BaAlBr6 (Fm-3m), pressure: 1.5 GPa / LDA / mean atomic volume 40 Å3/atom
CoPdZrSi2 (C2) / GAM / density of electronic states g(E) within roughly 0.4 eV on either side of the Fermi level 0.625 states/eV per atom
ordered ScMn2Si0.5Ge0.5C (Amm2), strained +4.5% in shear between [100] and [001] / r²SCAN / density of electronic states g(E) within roughly 0.2 eV on either side of the Fermi level 0.413 states/eV per atom / spin polarization around the Fermi energy -13.15 % / maximum local spin moment 1.904 μB / energy difference ΔE with respect to the unstrained lattice 6.128 meV per atom / shearing stress (τ) 3.325 GPa
Pt4PdNi5 (P4/mmm) / LDA / mean atomic volume 12 Å3/atom
barium metatantalate (C2/m) / GGA-PBEsol / mean atomic volume 16 Å3/atom
Co2PtNi (P4/mmm), under biaxial strain of -0.8% in the (001) plane / GGA-PBEsol / magnetic moment per atom 1.1 Bohr magnetons per atom
ordered InP0.5Sb0.5 (P-4m2) / r²SCAN+SOC / density of electronic states g(E) within roughly 0.2 eV on either side of the Fermi level 0.367 states/eV per atom / mean Fermi speed 10.10 10⁵ m/s
Pt5CuZn4 (P4/mmm) / PET-OMat-S (machine-learned potential) (remark: without LO-TO splitting) / maximum zone-center phonon frequency (no LO-TO splitting) 213 cm-1
UAsTe (P4/nmm), under biaxial strain of +4.5% in the (001) plane / LDA / density of electronic states g(E) within roughly 0.2 eV on either side of the Fermi level 3.011 states/eV per atom / spin polarization around the Fermi energy 87.41 % / maximum local spin moment 1.969 μB; vs measured: unstrained UAsTe (UGeTe type, I4/mmm): ordered moment 1.6 μB (for U)
Hg3STe2 (P3m1), on the lattice of Cd3STe2 / GAM / c44 9.69 GPa / polycrystalline Poisson's ratio ν (Hill average) 0.371 / aggregate compressional wave velocity V_P 2.594 km s⁻¹ / polycrystalline shear wave velocity 1.175 km s⁻¹ / Θ_D (elastic) 121.1 K
NbSn3Se8 (P-3m1) / rev-vdW-DF2 / density of electronic states g(E) within roughly 0.4 eV on either side of the Fermi level 0.255 states/eV per atom
YFeC2 (Amm2) / GGA-PBEsol / density of electronic states g(E) within roughly 0.2 eV on either side of the Fermi level 0.581 states/eV per atom / mean Fermi speed 2.058 10⁵ m/s / spin polarization around the Fermi energy -21.43 % / Voigt–Reuss–Hill shear modulus 85.96 GPa / Hill Young's modulus E_H 222.0 GPa / maximum local spin moment 0.692 μB